First-principles data

Within r2SCAN+rVV10, Bi₂Se₂S [Immm, orthorhombic] is found to have a theoretical lowest direct bandgap of 0.63 eV and a theoretical band-gap energy (incl. SOC) of 0.00 eV.
Within HSE06 hybrid DFT, GaAlTeS [P3m1] is found to have a theoretical lowest direct bandgap of 1.61 eV, a theoretical band-gap energy (incl. SOC) of 1.29 eV and a theoretical minimum vertical band gap in the presence of SOC of 1.29 eV.
Within HSE06 hybrid DFT, LiRa₂RuO₆ [Fm-3m, cubic] is found to have a theoretical lowest direct bandgap of 0.45 eV.
Within HSE06 hybrid DFT, Mn₃Sb₄(N₂H₄)₂(OH)₂S₈ [P-1, triclinic] is found to have a theoretical lowest direct bandgap of 2.15 eV and a theoretical band-gap energy (incl. SOC) of 2.11 eV.